Simulation summary

Compound  Space group  Theory  Remark  Energy of mixing ΔE_mix (reference states: W2CoNi2Si4 and Mo2CoNi2Si4, both in space group Imm2) [meV atom⁻¹]
MoWCoNi2Si4  Cm  optB88-vdW  doubtful: it includes the strain energy of another functional's geometry  1.350